optB88-vdW//r²SCAN+rVV10 gives the reaction HfI4 → HfI3* + I* at a full inhibitor layer of acetylacetone (enol) (bound by Hacac → C5H7O2* + ½ H2; 2.5 per nm²), less one molecule per cell, on bare Ru(0001) slab (supercell area of 1.57 nm²) (remark: not checked against measurements; the inhibitors move aside, over an unknown barrier) a reaction energy with the products still adsorbed, referenced to the separated reactants of -3.30 eV. r²SCAN+rVV10 gives the reaction F* + SiMe3(NMe2) → NMe2* + SiMe3F (SiMe3(NMe2) = (dimethylamino)trimethylsilane) on amorphous Al2O3 with 7.2 F per nm² (1.11 nm² cell) (remark: not checked against measurements; one patch of a glass that a learned potential made; other bonds change too; the slab has a lower form) a reaction energy with the products still adsorbed, referenced to the separated reactants of -0.38 eV, a net reaction energy with reactants and products at infinite separation of 0.61 eV and a desorption energy of the gaseous by-product of 0.98 eV. r²SCAN+rVV10//rev-vdW-DF2 gives the reaction MoO2Br2* → MoO2Br* + Br* on Mo(110) precovered with 10.7 O per nm² (1.12 nm² cell) (remark: this method puts whole depositions too far uphill; the layer rearranges into a higher form than its reference, and a lower one may exist; it may split as it lands; the layer has a lower arrangement that the search missed) a ΔE of reaction with adsorbates at infinite separation of -0.57 eV. optB88-vdW//r²SCAN+rVV10 gives the reaction O-H* + HfCpCl3 → O-Hf(C5H5)Cl2* + HCl (HfCpCl3 = trichloro(cyclopentadienyl)hafnium) on O-terminated TiN(111) with 1 ML O on the sites of the next N layer and H on 1/3 of the O atoms (supercell area of 0.93 nm²) (remark: not checked against measurements; other bonds change too) a reaction energy with the products still adsorbed, referenced to the separated reactants of -1.27 eV, a net reaction energy with reactants and products at infinite separation of -0.86 eV and a desorption energy of the gaseous by-product of 0.41 eV. RPBE//rev-vdW-DF2 gives the reaction SiHOH* → OH* + SiH* on W(110) (remark: not checked against measurements) a ΔE of reaction with adsorbates at infinite separation of 0.05 eV. ωB97M-V//r²SCAN+rVV10 with a CCSD(T) cluster correction gives the reaction O-H* + O-MoOCl3* → (O)2MoOCl2* + HCl (later ligand exchange; following O-H* + MoOCl4 → O-MoOCl3* + HCl; the grafted Mo is bonded to one O and one OH of the surface) on OH-covered a-SiO₂ with 4.1 OH nm⁻² (surface supercell of 1.45 nm²) (remark: not checked against measurements; one patch of a glass that a learned potential made) a reaction energy ΔEr to the isolated products of 0.63 eV, a reaction energy to the adsorbed products, before desorption of 0.36 eV and a desorption energy of the gaseous product of 0.27 eV. RPBE//rev-vdW-DF2 gives CHCHC(ads) → CHC(ads) + CH(ads) on TaSi₂(10-12) with Si termination (remark: not checked against measurements; the surface itself rearranges) a ΔE of reaction with adsorbates at infinite separation of 0.28 eV. HSE06-D3(BJ)//r²SCAN+rVV10 predicts that the reaction Mo(C6H6)2 → Mo(C6H6)* + C6H6 on amorphous HfO₂ film surface with an areal OH density of 6.7/nm² (supercell area of 1.19 nm²) (remark: not checked against measurements; a structure isn't fully relaxed; its electronic state is in doubt; one patch of a glass that a learned potential made) has a net reaction energy with reactants and products at infinite separation of 0.68 eV. RPBE//rev-vdW-DF2 gives SiCl₂N(CH₃)₂(ads) → N(CH₃)₂(ads) + SiCl₂(ads) on NbSi₂(10-12) with Si termination (remark: not checked against measurements) a ΔE of reaction with adsorbates at infinite separation of 0.13 eV. rev-vdW-DF2 gives SiH₃SiH₂SiH₂(ads) → SiH₃SiH₂(ads) + SiH₂(ads) on NiSi₂(111) with Si termination (remark: not checked against measurements) a ΔE of reaction with adsorbates at infinite separation of -0.24 eV. optB88-vdW//rev-vdW-DF2 predicts that the surface reaction CH₃C_ads → CH₂C_ads + H_ads on single-crystal Rh(111) (remark: not checked against measurements) has a ΔE of reaction with adsorbates at infinite separation of 0.30 eV. RPBE//rev-vdW-DF2 predicts that the elementary step CH₃C(CH)(CH₃)NH₂* + * → CH₃C(CH)CH₃* + NH₂* on Cu(111) (remark: not checked against measurements) has a ΔE of reaction with adsorbates at infinite separation of 0.09 eV.